r2SCAN+rVV10 predicts that rhombohedral Bi$_4$Te$_3$Se$_3$ (R3m) has a density of 7.56 g/cm³, an energy above competing phases of 1 meV/atom and a cohesive energy of 2.95 eV/atom.

r2SCAN predicts that ZnSiAs2 (Pna21) has a density of 4.70 g/cm³, an energy above competing phases of 8 meV/atom and a cohesive energy of 3.23 eV/atom. As measured, ZnSiAs2 (chalcopyrite, I-42d) has a density of 4.7 g/cm³.

r2SCAN gives monoclinic sodium gadolinium iodide (NaGdI$_4$) (P2/c) a density of 4.54 g/cm³, an energy above competing phases of 29 meV/atom and a cohesive energy of 3.24 eV/atom.

r2SCAN predicts that cubic sodium niobium oxide (Na$_3$NbO$_4$) (I$\bar{4}$3m) has a density of 3.89 g/cm³, an energy above competing phases of -102 meV/atom and a cohesive energy of 5.06 eV/atom. When Na3NbO4 (monoclinic, C2/m) is measured, the density is 3.84 g/cm³.

r2SCAN gives triclinic lithium magnesium molybdenum selenide (Li$_2$MgMo$_6$Se$_8$) (P1) a density of 6.11 g/cm³, an energy above competing phases of -7 meV/atom and a cohesive energy of 4.32 eV/atom.

r2SCAN predicts that tetragonal Ta-Ir compound TaIr$_7$ (P4/mmm) has a density of 21.83 g/cm³, an energy above competing phases of 11 meV/atom, a cohesive energy of 7.59 eV/atom and a states at Fermi level of 0.62 per eV per atom.

r2SCAN+rVV10 gives NaAgSnTe2 (P4/nmm) a density of 6.00 g/cm³, an energy above competing phases of 14 meV/atom and a cohesive energy of 3.02 eV/atom.

LDA gives SmPt2Ge (Pnma) a density of 14.22 g/cm³ and a states at Fermi level of 0.35 per eV per atom.

r2SCAN predicts that triclinic W$_{11}$HfSc$_7$SbO$_{48}$ (P1) has a density of 4.52 g/cm³, an energy above competing phases of 28 meV/atom and a cohesive energy of 6.57 eV/atom.

r2SCAN+rVV10 gives orthorhombic PdRb$_2$Cs$_2$Te$_2$Cl$_2$ (Cmmm) a density of 4.42 g/cm³, an energy above competing phases of 28 meV/atom and a cohesive energy of 3.23 eV/atom.

r2SCANh gives rhombohedral Ga$_6$In$_7$SbP$_{14}$ (R3) a density of 4.51 g/cm³.

HSEsol predicts that rhombohedral lutetium zinc cobalt sulfide (LuZn$_8$Co$_{15}$S$_{32}$) (R$\bar{3}$m) has a density of 4.95 g/cm³ and an energy above competing phases of 61 meV/atom.

r2SCAN gives beta-ZnOHCl a density of 3.59 g/cm³, an energy above competing phases of -17 meV/atom and a cohesive energy of 3.34 eV/atom.

r2SCAN+rVV10 gives GaAlSe3 (P-3m1) a density of 4.76 g/cm³ and a cohesive energy of 3.79 eV/atom.

r2SCAN gives trigonal W$_3$Ni$_2$CaBa$_6$O$_{18}$ (P$\bar{3}$m1) a density of 7.36 g/cm³, an energy above competing phases of 6 meV/atom and a cohesive energy of 6.06 eV/atom.

r2SCAN+rVV10 gives trigonal Cd$_2$SCl$_2$ (P$\bar{3}$m1) a density of 4.78 g/cm³, an energy above competing phases of 18 meV/atom and a cohesive energy of 2.83 eV/atom.

r2SCAN+rVV10 gives cubic OsTeS (P2$_1$3) a density of 10.54 g/cm³, an energy above competing phases of 84 meV/atom and a cohesive energy of 4.93 eV/atom.

r2SCAN+D4 predicts that monoclinic LiBiO$_4$H$_2$ (P2$_1$/c) has a density of 6.01 g/cm³ and an energy above competing phases of 10 meV/atom.

r2SCAN gives rhombohedral neptunium zirconium carbide (NpZrC$_2$) (R$\bar{3}$m) a density of 10.18 g/cm³, an energy above competing phases of 46 meV/atom, a cohesive energy of 6.93 eV/atom and a states at Fermi level of 0.38 per eV per atom.

r2SCAN+rVV10 gives hexagonal magnesium telluride (MgTe) (P6$_3$/mmc) a density of 4.85 g/cm³ and a cohesive energy of 3.16 eV/atom. When MgTe (phase not stated) is measured, the cohesive energy is 132 kcal/mol (four-coordinate structure). When MgTe (wurtzite, P63mc) is measured, the density is 3.85 g/cm³.

r2SCAN predicts that monoclinic YLa$_2$B$_3$O$_9$ (C2/c) has a density of 4.99 g/cm³, an energy above competing phases of 36 meV/atom and a cohesive energy of 7.03 eV/atom.

r2SCAN gives SiTe (R3m) a density of 5.08 g/cm³, a cohesive energy of 3.20 eV/atom and a states at Fermi level of 0.013 per eV per atom.

r2SCAN predicts that tetragonal Ta-Nb-W-Re compound Ta$_2$NbW$_2$Re$_4$ (I4/mmm) has a density of 18.08 g/cm³, an energy above competing phases of 45 meV/atom, a cohesive energy of 7.87 eV/atom and a states at Fermi level of 0.56 per eV per atom.

r2SCAN+rVV10 gives Rb2MgO2 (Ibam) a density of 4.06 g/cm³, an energy above competing phases of 10 meV/atom and a cohesive energy of 3.72 eV/atom.